gaseous Si(nPr)(OMe)⁺, doublet, cation of: methoxo(propyl)silicon; ωB97X-D3(BJ); zero-point energy: 3.726 eV
tetragonal (P42/nmc) phase of Hf0.5Zr0.5O2 doped with Al on 6.25% of cation sites, with 1.56% of the O sites vacant for charge compensation, on a (001) polar-phase template at -1% epitaxial strain, in its own energetically favored orientation, one Hf15Zr15Al2O63 quasirandom configuration; DFT (PBEsol) (remark: the same calculation in r2SCAN+rVV10 missed its lab check); energy relative to the polar Pca21 film: 14.7 meV per formula unit
gas-phase reaction Al(CH3)ClI → AlCl + CH3I; transition-state theory on PBE0-D3(BJ) with Lindemann falloff (remark: the same calculation in ωB97M-V missed its lab check on main-group rates); log10 of the rate constant in s⁻¹ (300 °C, in 100 Pa of N2): -21.6
the gas-phase dissociation H2CN → HCN + H, parent molecule: methaniminyl radical; r²SCAN-D4//ωB97X-D3(BJ) (remark: not checked against measurements); bond dissociation energy at 0 K: 1.38 eV
gas-phase reaction SiBr3N(CH3)2 → CH3NCH2 + SiHBr3; transition-state theory on ωB97M-V//PBE0-D3(BJ) with Lindemann falloff (remark: this method missed its lab check on main-group rates); log10 of the rate constant in s⁻¹ (300 °C, in 100 Pa of N2): -15.3
reaction of H2O2 with SiH2(GeH3)2 in water to give SiH2(OOH)(GeH3) and GeH4, undissociated species, c = 1 mol/L, pure H2O as implicit solvent only; ωB97M-V/C-PCM//B3LYP-D4 (remark: checked against only a few measurements); Gibbs energy of reaction at 25 °C: -46.9 kJ/mol
amorphous InGaZnO4 (a-InGaZnO4), O atom (bonded to 3 In and 1 Zn; 3.56 Å from the defect) (the lower in coupling of 2 such) at interstitial H (charge -1; as H on metal; nearest metals In at 1.7 Å, Ga at 1.9 Å, Ga at 2.9 Å, In at 3.4 Å and In at 3.5 Å); HSE06 on r²SCAN geometries (remark: such values missed their lab check; a learned potential made the glass; usually not the lowest form at this charge); quadrupole coupling C_Q of ¹⁷O: 2.22 MHz
hexagonal La2O3, Bi substituting for La (Bi_La), global-minimum configuration found for each charge state; hybrid DFT (HSE06) (remark: not checked against measurements); change in formation energy at a hydrostatic volume change of -1.5% (charge +2, Fermi level at the valence band top): 52 meV; change in formation energy at a hydrostatic volume change of +1.5% (charge +2, Fermi level at the valence band top): -61 meV; change in formation energy at -2% biaxial strain in the (001) plane (charge +2, Fermi level at the valence band top): -136 meV; change in formation energy at +2% biaxial strain in the (001) plane (charge +2, Fermi level at the valence band top): 262 meV; change in formation energy at -1% strain under uniaxial stress along [100] in the most favourable orientation (charge +2, Fermi level at the valence band top): 45 meV; change in formation energy at +1% strain under uniaxial stress along [100] in the most favourable orientation (charge +2, Fermi level at the valence band top): 37 meV
reaction Ni(EtCp)2* + H* → Ni(EtCp)* + EtCpH* on Ni/Si-terminated NiSi(111), EtCpH: 1-ethylcyclopentadiene; optB88-vdW//rev-vdW-DF2 (remark: the same calculation in rev-vdW-DF2 missed its lab check; the path may rise further; only an estimate, as no saddle converged); activation barrier from the separately adsorbed reactants: 1.76 eV
amorphous InZnO_x (In/Zn = 1/3), In atom (neighbours O at 2.11, 2.11, 2.13, 2.13 and 2.18 Å; nearest metal Zn at 3.00 Å; 3.53 Å from the defect) at interstitial H (charge 0; as H on metal; nearest metals Zn at 1.7 Å, Zn at 2.1 Å, Zn at 2.5 Å, Zn at 2.8 Å and Zn at 3.1 Å); HSE06 on r²SCAN geometries (remark: a learned potential made the glass; the structure isn't a minimum in HSE06; this form is never the stable one in HSE06); net s spin on the atom (in its PAW sphere): -0.001 electrons; net p spin on the atom (in its PAW sphere): -0.001 electrons; net d spin on the atom (in its PAW sphere): 0.001 electrons
Al(111)/wz-Al0.67Sc0.33N(0001)/Al(111) heterostructure under short-circuit conditions, 8 cation planes thick, ordered alloy with zigzag chains of the rarer cation, fcc Al strained to fit the film, abrupt single-domain model, with 2/3 N added for each outermost cation at its top interface, polarized away from the top interface; r²SCAN+rVV10 (remark: not checked against measurements; an electrode reconstructed); out-of-plane electric field in the film (negative if it opposes the polarization): 0.5 MV/cm
an isolated pair of neutral Ne and Nb atoms, lowest electronic state found, spin-unrestricted; scalar-relativistic r²SCAN; net number of unpaired spins (0.2 Å apart): 1; net number of unpaired spins (0.25 Å apart): 1; net number of unpaired spins (0.3 Å apart): 1; net number of unpaired spins (0.35 Å apart): 1; net number of unpaired spins (0.4 Å apart): 1; net number of unpaired spins (0.45 Å apart): 1
orthorhombic Y2Pt [#62], r2SCAN-relaxed structure, b < a < c; LAK + Boltzmann transport with a constant mean free path (remark: not checked against measurements); transverse orbital magnetoresistance Δρ/ρ (averaged over three axes, with field times mean free path at 100 T nm): 2.6 %; transverse orbital magnetoresistance Δρ/ρ (averaged over three axes, with field times mean free path at 1000 T nm): 53 %; longitudinal orbital magnetoresistance Δρ/ρ (averaged over three axes, with field times mean free path at 100 T nm): 0.93 %; longitudinal orbital magnetoresistance Δρ/ρ (averaged over three axes, with field times mean free path at 1000 T nm): 15 %
gas-phase dissociative electron attachment e⁻ + Ru(CO)3(CNMe) → Ru(CO)3⁻ + CNMe, CNMe: methyl isocyanide; r²SCAN-D4//ωB97X-D3(BJ) (remark: not checked against measurements); thermochemical threshold energy at 0 K: 0.14 eV
Ru(0001) with adsorbed CH2ICHO; optB88-vdW//rev-vdW-DF2 (remark: the same calculation in rev-vdW-DF2 missed its lab check on binding energies; some starts fell apart, so it may be short-lived); harmonic free energy of adsorption at 10 Pa (200 °C): -0.64 eV; harmonic free energy of adsorption at 10 Pa (300 °C): -0.35 eV; harmonic free energy of adsorption at 10 Pa (400 °C): -0.07 eV
gas-phase reaction SiH3Ph → SiH3 + Ph; a collision-limit estimate on r²SCAN-D4//PBE0-D3(BJ) (remark: not checked against measurements); log10 of an upper bound on the high-pressure rate constant in s⁻¹ (200 °C): -22.3; log10 of an upper bound on the high-pressure rate constant in s⁻¹ (300 °C): -15.2; log10 of an upper bound on the high-pressure rate constant in s⁻¹ (400 °C): -10.1
amorphous In-Ga-Zn oxide (In:Ga:Zn = 1:3:2), O atom (neighbours Ga at 1.85 Å (which has 4 O), Ga at 1.85 Å (4 O), Zn at 1.89 Å (3 O); 2.84 Å from the defect) at an O vacancy (charge 0; the missing O was bonded to 2 Ga and 1 Zn; nearest metals Ga at 1.5 Å, Ga at 1.8 Å, Zn at 2.7 Å, Ga at 3.4 Å and Zn at 3.5 Å); r²SCAN with half a core hole (remark: such values missed their lab check; a learned potential made the glass); shift of the onset of the O K-edge absorption (relative to the same atom without the defect): 0.29 eV; shift of the centroid of the O K-edge absorption (relative to the same atom without the defect): 0.10 eV
a-InGaZnO (In:Ga:Zn = 5:1:3), In atom (bonded to 5 O; 3.29 Å from the defect) at an O vacancy holding one H (charge -1; as H on metal; the missing O was bonded to 2 In, 1 Ga and 1 Zn; nearest metals In at 1.8 Å, In at 1.9 Å, In at 2.7 Å, In at 3.3 Å and Ga at 3.6 Å); DFT (r2SCAN) (remark: such values missed their lab check, which had only other elements; a learned potential made the glass; it may ionize in a larger cell; metals trap two of the electrons, and in HSE06 such forms are almost never as stable as charge +1); quadrupole coupling C_Q of ¹¹⁵In: -207 MHz; field-gradient asymmetry η: 0.65
hydroxylated monoclinic HfO2(-111) surface (2.3 terminal OH/nm², 2.3 bridging OH/nm²), surface O atom (bonded to Hf, and to Hf of the adsorbate; accepting an H bond from O; level with the adsorbate-free surface's top heavy atom) beside the adsorbed product of the step O-Hf(NMe2)3* + O3 → O-Hf(NMe2)2(NMeCH2-OOOH)* (earlier: Hf(NMe2)4 binds at O-H and loses NMe2 as HNMe2), at a coverage of 0.76/nm²; PBEsol ΔSCF on r²SCAN+rVV10 geometries (remark: its lab check passed, but had no case like this; the product may have lower forms); core-level O 1s binding energy (from the vacuum level of the adsorbate-free surface, calibrated to one measured line): 534.90 eV; core-level O 1s binding-energy shift (relative to the substrate's own line): -0.44 eV
gas-phase reaction Ti(MeCp)(NMe2)3 → Ti(MeCp)(NMe2)2 + NMe2; ωB97M-V//PBE0-D3(BJ) (remark: not checked against measurements; unsure, as CCSD(T) disagrees); bond dissociation enthalpy at 298 K: 256.3 kJ/mol; Gibbs energy of reaction at 298 K and 1 bar: 196 kJ/mol; Gibbs energy of reaction at 500 K and 1 bar: 155 kJ/mol; Gibbs energy of reaction at 700 K and 1 bar: 115 kJ/mol
a-InGaZnO (In:Ga:Zn = 3:1:2), In atom (neighbours O at 2.02, 2.07, 2.08, 2.22 and 2.33 Å; nearest metal Zn at 2.99 Å; 2.72 Å from the defect) at interstitial H (charge +1; as a hydroxyl; nearest metals In at 2.6 Å, In at 2.7 Å, In at 2.7 Å, Zn at 2.9 Å and Ga at 3.0 Å); HSE06 on r²SCAN geometries (remark: such values missed their lab check, which had only other elements; a learned potential made the glass; the structure isn't a minimum in HSE06); quadrupole coupling C_Q of ¹¹⁵In: 205 MHz; field-gradient asymmetry η: 0.71
fluorinated wurtzite-phase ZnO(10-10) in a rearranged configuration carrying F, with O atoms replaced at an areal density of 1.5 nm⁻², each by 2 F, removal of one surface atom as ZnF2(g), 1.34 nm² slab cell; rev-vdW-DF2//r²SCAN+rVV10 (remark: not checked against measurements; a rebuilt layer, which a real surface needn't reach; an upper bound); removal energy (at the easiest site found, with any ligands taken from the surface): 2.57 eV
polar orthorhombic (Pca21) ZrO2 with La on 3.12% of the cation sites, Al on 3.12% of the cation sites and compensating vacancies on 1.56% of the O sites, stress-free, one quasi-random Zr30LaAlO63 cell; DFT-LDA (remark: not checked against measurements); lattice constant a: 5.212 Å; lattice constant b: 5.004 Å; lattice constant c: 5.046 Å
N2 over W(110) half covered by a (2×1) O adlayer in threefold hollows, molecularly adsorbed at 0.88 per nm²; r²SCAN+rVV10; net Bader charge on the adsorbate: -0.22 e; work function change on adsorption: -0.01 eV